First-principles data

alpha-Al2O3, interstitial Ni, q = +2, S = 2/2, without phonon–carrier scattering, n_def = 1×10²⁰ cm⁻³ by PBEsol (partly with r2SCAN force constants) + T-matrix and Boltzmann transport (remark: the same calculation in r2SCAN missed its lab check on dopants that give free carriers; the defect's scattering is probably a little low; leaves out scattering by the defect's spin or reorientation) => mean phonon-defect scattering rate (2 THz) 1.3 ns⁻¹, mean phonon-defect scattering rate (3 THz) 7.2 ns⁻¹, mean phonon-defect scattering rate (4 THz) 27 ns⁻¹, mean phonon-defect scattering rate (6 THz) 230 ns⁻¹, mean phonon-defect scattering rate (8 THz) 180 ns⁻¹, mean phonon-defect scattering rate (12 THz) 190 ns⁻¹
3C-CSi (F-43m), W on the C site, charge state +4, off-site W (interstitial–vacancy-like), free-carrier scattering neglected, defect concentration 1×10²⁰ cm⁻³ by HSE06 (partly with r2SCAN force constants) + T-matrix and Boltzmann transport (remark: the same calculation in r2SCAN missed its lab check on dopants that give free carriers; the defect's scattering is probably a little low) => mean phonon-defect scattering rate (2 THz) 11 ns⁻¹, mean phonon-defect scattering rate (3 THz) 170 ns⁻¹, mean phonon-defect scattering rate (4 THz) 570 ns⁻¹, mean phonon-defect scattering rate (6 THz) 360 ns⁻¹, mean phonon-defect scattering rate (8 THz) 250 ns⁻¹, mean phonon-defect scattering rate (12 THz) 240 ns⁻¹
cubic diamond (C), H substitutional, charge state -1, 2 unpaired electrons, off-center H, free-carrier scattering neglected, defect concentration 1 × 10²⁰ cm⁻³ by HSE06 (partly with r2SCAN force constants) + T-matrix and Boltzmann transport (remark: the same calculation in r2SCAN missed its lab check on dopants that give free carriers; leaves out scattering by the defect's spin or reorientation; from a small supercell, whose images affect the defect strongly) => mean phonon-defect scattering rate (4 THz) 0.34 ns⁻¹, mean phonon-defect scattering rate (6 THz) 1.8 ns⁻¹, mean phonon-defect scattering rate (8 THz) 6.2 ns⁻¹, mean phonon-defect scattering rate (12 THz) 44 ns⁻¹, mean phonon-defect scattering rate (16 THz) 150 ns⁻¹, mean phonon-defect scattering rate (24 THz) 110 ns⁻¹
ZnInGaO4 (R3m), La on Zn's site, ordered model, charge +1, no free-carrier scattering, 1e20 defects/cm³ by PBEsol (partly with r2SCAN force constants) + T-matrix and Boltzmann transport (remark: the same calculation in r2SCAN missed its lab check on dopants that give free carriers; the defect's scattering is probably a little low; the real, disordered material conducts heat much less well) => mean phonon-defect scattering rate (0.5 THz) 0.25 ns⁻¹, mean phonon-defect scattering rate (1 THz) 7.1 ns⁻¹, mean phonon-defect scattering rate (1.5 THz) 230 ns⁻¹, mean phonon-defect scattering rate (2 THz) 110 ns⁻¹, mean phonon-defect scattering rate (3 THz) 78 ns⁻¹, mean phonon-defect scattering rate (4 THz) 60 ns⁻¹
MgO (Fm-3m), Gd on Mg's site, charge +1, no free-carrier scattering, 1e20 defects/cm³ by HSE06 (partly with r2SCAN force constants) + T-matrix and Boltzmann transport (remark: the same calculation in r2SCAN missed its lab check on dopants that give free carriers; the defect's scattering is probably a little low) => mean phonon-defect scattering rate (2 THz) 3.9 ns⁻¹, mean phonon-defect scattering rate (3 THz) 52 ns⁻¹, mean phonon-defect scattering rate (4 THz) 450 ns⁻¹, mean phonon-defect scattering rate (6 THz) 93 ns⁻¹, mean phonon-defect scattering rate (8 THz) 110 ns⁻¹, mean phonon-defect scattering rate (12 THz) 200 ns⁻¹
monoclinic Ga2O3, Sn on the Ga site, octahedral Ga site, +1 charge state, free-carrier scattering neglected, defect concentration 1×10²⁰ cm⁻³ by r2SCAN + T-matrix and Boltzmann transport (remark: this method missed its lab check on dopants that give free carriers; the defect's scattering is probably a little low; the longest shear waves are probably too slow) => mean phonon-defect scattering rate (1 THz) 0.091 ns⁻¹